First-principles data

## Sc2W4Ga3C3 in C2/c
r²SCAN results
first-neighbor distance r(W–C): 2.07 Å
first-neighbor distance r(Sc–C): 2.31 Å
minimum Ga–Ga interatomic distance: 2.73 Å

## K3Ag2PuBr9 in C2/m
r²SCAN+U results
first-neighbor distance r(Ag–Br): 2.67 Å
first-neighbor distance r(Pu–Br): 2.80 Å
first-neighbor distance r(K–Br): 3.37 Å

## ZnCuRbSe₂ in Cmme
r²SCAN+rVV10 results
first-neighbor distance r(Cu–Se): 2.26 Å
first-neighbor distance r(Zn–Se): 2.49 Å
first-neighbor distance r(Rb–Se): 3.52 Å

## Ga₃CoTi₂ in P6₃/mmc
r²SCAN results
first-neighbor distance r(Co–Ga): 2.45 Å
first-neighbor distance r(Ti–Ga): 2.84 Å

## β-PdCl2 in R-3
r²SCAN+rVV10 results
first-neighbor distance r(Pd–Cl): 2.32 Å

## PtPd₂Ca in R3̄m
r²SCAN results
minimum Pd–Pd interatomic distance: 2.66 Å
first-neighbor distance r(Pd–Pt): 2.68 Å
first-neighbor distance r(Ca–Pd): 3.06 Å
first-neighbor distance r(Ca–Pt): 3.09 Å

## AgSc₅ in Cm
r²SCAN results
first-neighbor distance r(Sc–Ag): 2.87 Å
minimum Sc–Sc interatomic distance: 3.11 Å

## Ru₂AgSrO₈ in C2/m
r²SCAN results
first-neighbor distance r(Ru–O): 1.74 Å
first-neighbor distance r(Ag–O): 2.21 Å
first-neighbor distance r(Sr–O): 2.51 Å

## half-Heusler IrMnSb
r²SCAN results
first-neighbor distance r(Ir–Sb): 2.65 Å
first-neighbor distance r(Mn–Ir): 2.65 Å

## Mg3CoAl3Ge2 in P-62m
r²SCAN results
first-neighbor distance r(Co–Al): 2.43 Å
first-neighbor distance r(Mg–Co): 2.67 Å
first-neighbor distance r(Al–Ge): 2.72 Å

## Na₂HAsO₄ in P2₁
r²SCAN results
first-neighbor distance r(H–O): 1.03 Å
first-neighbor distance r(As–O): 1.66 Å
first-neighbor distance r(Na–O): 2.28 Å

## TiNa₂F₆ in P321
r²SCAN results
first-neighbor distance r(Ti–F): 1.87 Å
first-neighbor distance r(Na–F): 2.21 Å

## InNi₂SeS₂ in Cc
r²SCAN results
first-neighbor distance r(Ni–S): 2.21 Å
first-neighbor distance r(Ni–Se): 2.37 Å
first-neighbor distance r(In–S): 2.49 Å

## AcPt2Si2 in P4/nmm
r²SCAN results
first-neighbor distance r(Pt–Si): 2.49 Å
first-neighbor distance r(Ac–Si): 3.28 Å

## Ti5Nb2Mo2 in C2/m
r²SCAN results
first-neighbor distance r(Nb–Mo): 2.60 Å
first-neighbor distance r(Ti–Mo): 2.67 Å

## SnHg₂Cl₆ in C2/c
r²SCAN+rVV10 results
first-neighbor distance r(Hg–Cl): 2.29 Å
first-neighbor distance r(Sn–Cl): 2.61 Å

## KGdCO₃F₂ in Fddd
r²SCAN results
first-neighbor distance r(C–O): 1.28 Å
first-neighbor distance r(Gd–F): 2.27 Å
first-neighbor distance r(K–F): 2.53 Å

## Pd₄MoW in P4/mmm
r²SCAN results
first-neighbor distance r(Mo–Pd): 2.74 Å
first-neighbor distance r(W–Pd): 2.74 Å

## MnCoB2 in Pmn21
r²SCAN results
minimum B–B interatomic distance: 1.81 Å
first-neighbor distance r(Co–B): 2.10 Å
first-neighbor distance r(Mn–B): 2.17 Å

## ZnAuAg₂Ca₄ in R3̄m
r²SCAN results
first-neighbor distance r(Ca–Au): 3.11 Å
first-neighbor distance r(Ca–Ag): 3.12 Å
first-neighbor distance r(Ca–Zn): 3.18 Å

## Ni₃Dy₂Si₅ in Ibam
r²SCAN results
first-neighbor distance r(Ni–Si): 2.27 Å
first-neighbor distance r(Dy–Si): 2.85 Å

## Co₅La₁₂Ge in Immm
r²SCAN results
first-neighbor distance r(La–Co): 2.52 Å
first-neighbor distance r(La–Ge): 3.45 Å

## Bi₄Pt₃Te₂ in P31m
r²SCAN+rVV10 results
first-neighbor distance r(Pt–Te): 2.68 Å
first-neighbor distance r(Pt–Bi): 2.76 Å

## TlICl in I4/mmm
r²SCAN+rVV10 results
minimum I–I interatomic distance: 2.75 Å
first-neighbor distance r(Tl–Cl): 3.04 Å

## Ni2Pt5Ga in Pbam
r²SCAN results
first-neighbor distance r(Pt–Ga): 2.57 Å
first-neighbor distance r(Ni–Pt): 2.62 Å

## Tb₂PrRb₃Te₆ in C2/m
r²SCAN+rVV10 results
first-neighbor distance r(Tb–Te): 3.11 Å
first-neighbor distance r(Pr–Te): 3.19 Å
first-neighbor distance r(Rb–Te): 3.58 Å

## CrSbO₄ in I4̄m2
r²SCAN+U results
first-neighbor distance r(Sb–O): 1.96 Å
first-neighbor distance r(Cr–O): 1.99 Å

## PbCs₂Br₂Cl₄ in I4/mmm
r²SCAN+rVV10 results
first-neighbor distance r(Pb–Cl): 2.56 Å
first-neighbor distance r(Pb–Br): 2.67 Å
first-neighbor distance r(Cs–Cl): 3.70 Å

## AuCsF₄ in Immm
r²SCAN results
first-neighbor distance r(Au–F): 1.93 Å
first-neighbor distance r(Cs–F): 2.96 Å

## YLaCl₆ in R3̄
r²SCAN+rVV10 results
first-neighbor distance r(Y–Cl): 2.64 Å
first-neighbor distance r(La–Cl): 2.80 Å

## Al₄Ca₃Si₂ in C2/m
r²SCAN results
first-neighbor distance r(Al–Si): 2.44 Å
first-neighbor distance r(Ca–Al): 3.21 Å

## Pd₈Mn₂Hf in C2/m
r²SCAN results
first-neighbor distance r(Mn–Pd): 2.67 Å
first-neighbor distance r(Hf–Pd): 2.75 Å